DFT results

compound  symmetry  case  theory  remark  result
monoclinic HfO2  P21/c  Rh on Hf's site, net spin 2 μB at charge +1 and 1 μB at charge 0  DD-r2SCAN  the spin is unsure; the carrier changes its orbital on the way; the host also self-traps holes; from an extrapolated curve; such barriers missed their lab check, and real ones can be far lower  classical hole capture barrier at charge 0 from the configuration coordinate diagram 0.11 eV
4H-SiC  -  Ag interstitial, M_tot = 1 μ_B at q = 0, M_tot = 0 μ_B at q = -1, metastable state at q = -1  r2SCAN meta-GGA  one charge is never the lowest (negative U); such barriers missed their lab check, and real ones can be far lower  classical e⁻ capture barrier (CCD curve crossing, q_initial = 0) 0.00 eV; Marcus barrier for electron capture in charge state 0 0.00 eV; Marcus activation energy for hole capture by the defect in charge state -1 1.80 eV
InGaZnO₄  P2/m  N substitutional on O, cation-ordered structure, O site coordinated by 2 Ga + 2 Zn, average distance 1.99 Å, total magnetic moment 2 μB for q = +1 and 1 μB for q = 0, metastable configuration for q = 0  DD-r2SCAN  one charge is never the lowest (negative U); such barriers missed their lab check, and real ones can be far lower  classical e⁻ capture barrier (CCD curve crossing, q_initial = +1) 0.65 eV; Marcus barrier for electron capture in charge state +1 0.90 eV; classical hole capture barrier at charge 0 from the configuration coordinate diagram 0.11 eV; Marcus activation energy for hole capture by the defect in charge state 0 0.06 eV
Si  -  N-vacancy complex (N_Si–V_Si), overall spin moment 0 μB when the defect charge is +1, 1 μB when it is 0  r2SCAN meta-GGA  the carrier changes its orbital on the way; a real capture probably passes through an excited state; from an extrapolated curve; such barriers missed their lab check, and real ones can be far lower  classical e⁻ capture barrier (CCD curve crossing, q_initial = +1) 0.80 eV
beta-Si₃N₄  P6₃/m  Ga substitutional on Si, overall spin moment 1 μB when the defect charge is 0, 0 μB when it is -1  HSE06 hybrid DFT  from an extrapolated curve; such barriers missed their lab check, and real ones can be far lower  classical hole capture barrier at charge -1 from the configuration coordinate diagram 0.00 eV; Marcus activation energy for hole capture by the defect in charge state -1 0.01 eV
wurtzite GaN  P63mc  Ti on Ga's site, net spin 0 μB at charge +1 and 1 μB at charge 0  HSE06 hybrid DFT  such barriers missed their lab check, and real ones can be far lower  classical e⁻ capture barrier (CCD curve crossing, q_initial = +1) 0.07 eV; Marcus barrier for electron capture in charge state +1 0.07 eV; classical hole capture barrier at charge 0 from the configuration coordinate diagram 1.91 eV; Marcus activation energy for hole capture by the defect in charge state 0 1.79 eV
monoclinic Ga₂O₃  -  N substitutional on O, at the O site with 3 Ga neighbors (average distance 1.91 Å), spin moment 0 μB in the +3 charge state and 1 μB in the +2 charge state, with the +3 charge state in a metastable structure  HSE06 hybrid DFT  one charge is never the lowest (negative U); a lower electronic state was found; the host also self-traps holes; such barriers missed their lab check, and real ones can be far lower  classical hole capture barrier at charge +2 from the configuration coordinate diagram 0.12 eV; Marcus activation energy for hole capture by the defect in charge state +2 0.12 eV